Formula & Space group & Theory & Result \\
\hline
OsSi$_4$As$_4$ & P1, #1 & DFT-r2SCAN & nearest neighbours (Os–Si) 2.33 Å; nearest neighbours (Si–As) 2.33 Å \\
intermetallic LaTi$_2$Fe$_9$ & R$\bar{3}$m, #166 & DFT-r2SCAN & electrons per atom (filled shells, Fe 3d) 6.7; band centre from the Fermi level (filled shells, Fe 3d) -2.52 eV \\
Mn$_2$SnO$_4$ (manganese tin oxide) & Imma, #74 & r²SCAN+U & electron density of states mass 0.18 m_e; effective density of conduction states at 300 K 1.9e+18 per cm³; distance to the next conduction band of its spin 2.90 eV; distance to the conduction bottom of the other spin 0.34 eV; hole mass 2.8 m_e; hole density of states mass 5.4 m_e \\
V6CrSi & Amm2 & DFT-r2SCAN & unscreened plasma energy of free electrons 3.79 eV; least unscreened plasma energy over polarisations 2.92 eV; lowest plasmon 17.86 eV; plasmonic quality −ε1/ε2 at 633 nm 0.03; sunlight absorbed by an opaque piece 38 %; daylight through a 10 nm film 19 % \\
CoGe$_{13}$Si$_{17}$P & Pm, #6 & DFT-r2SCAN & electrons per atom (filled shells, Si 3p) 2.7; band centre from the Fermi level (filled shells, Si 3p) -3.96 eV; electrons per atom (filled shells, P 3p) 3.6; band centre from the Fermi level (filled shells, P 3p) -4.27 eV \\
UN (uranium nitride) & R$\bar{3}$m, #166 & DFT-r2SCAN & field gradient Vzz (N) -0.42 ×10²¹ V/m²; field gradient's asymmetry (N) 0.00; quadrupole coupling size (N) 0.207 MHz; highest NQR line (N) 0.155 MHz \\
SrZrO$_3$ (strontium zirconium oxide) & P4mm, #99 & DFT-r2SCAN & nearest neighbours (Zr–O) 2.02 Å; nearest neighbours (Sr–O) 2.72 Å \\
Sr$_2$P$_3$ (strontium phosphide) & P2$_1$/c, #14 & r²SCAN+rVV10 & elastic constant (C44) 24.5 GPa; elastic constant (C55) 25.9 GPa; elastic constant (C66) 40.1 GPa; elastic constant (C15) 1.9 GPa; elastic constant (C25) 1.5 GPa; elastic constant (C35) -0.3 GPa \\